Calculated properties

Ta5Mn4Ni (space group No. 123) / r²SCAN+SOC / DOS within ~0.2 eV of EF 0.591 states/eV per atom
TaCo6Ti5 (space group No. 65) / PBEsol+DMFT / max. long-lived d moment (PM state) 0.477 Bohr magnetons / max. d-shell μ_inst 1.622 Bohr magnetons / quasiparticle mass enhancement 1.621
carbon dioxide (space group No. 167) / HSE06+D3 / calculated min. direct gap 8.463 eV / direction-averaged hole mass mh (harmonic mean) 4.889 m_e
zinc-blende AlP (space group F-43m) / PBEsol / effective mass of electrons 0.32 m_e
Ti3C2N (space group No. 71), under an applied pressure of 9 GPa / AM05 / DOS within ~0.2 eV of EF 0.256 states/eV per atom
LaAgAuGa2 (space group No. 129), lattice fixed to that of LaRhAuGa2 / HSE06 / calculated energy band gap 0.00 eV
BeCu2ZrS4 (space group No. 5) / PBEsol / E − E(I-42m ordering) -2.232 meV/atom
Ti2Ag (space group No. 139) / HSE06 / DOS within ~0.2 eV of EF 0.382 states/eV per atom / average Fermi velocity 5.270 10⁵ m/s
TiMoReS6 (space group No. 156), under an applied pressure of 1 GPa / HSE06 / net spin moment 0.07 Bohr magnetons per atom
Hf2Ti2BiSb (space group No. 107) / N12 / E_form -0.44 eV per atom
Mn5V3 (space group No. 65) / r2SCAN (remark: doubtful) / E_form -0.18 eV per atom
Nb7Ru (space group Im-3m) / r2SCAN / V/N 17.3 Å^3/atom
In3AlP3As (space group P3m1), -0.75% biaxial strain in the (0001) plane / TASK / direction-averaged hole mass mh (harmonic mean) 0.276 m_e
Al4ZrGeS10 (space group Amm2), -0.5% biaxial strain in the (100) plane / PET-OMAD-S (machine-learned potential) / V/N 20.3 Å^3/atom
VIn3O6 (space group R3), spins ferromagnetic / r2SCAN (remark: doubtful: it includes the strain energy of another functional's geometry) / E_form -2.02 eV per atom
C14H8O2 (space group No. 14), under an applied pressure of 0.5 GPa / HSE06+D3 / calculated energy band gap 3.23 eV